Computed values

At the r²SCAN level, N grain-boundary diffusion in the (10-11)[1-210] symmetric tilt GB of HCP Ti (remark: this method missed its lab check) shows an excess energy of N on a substitutional site over the most favorable N configuration there of 1.59 eV and an energy difference between interstitial N and the most stable state of N there of 0.00 eV.
At the PBEsol level, diffusion of nitrogen in bulk iridium (remark: the same calculation in r2SCAN missed its lab check) shows an excess energy of N on a substitutional site over the most favorable N configuration there of 0.96 eV and an energy difference between interstitial N and the most stable state of N there of 0.00 eV.
According to RPBE, N diffusion along the Σ11 (113)[1-10] symmetric tilt grain boundary in bcc Mo (remark: the same calculation in r2SCAN missed its lab check) has an excess energy of N on a substitutional site over the most favorable N configuration there of 1.01 eV and an energy difference between interstitial N and the most stable state of N there of 0.00 eV.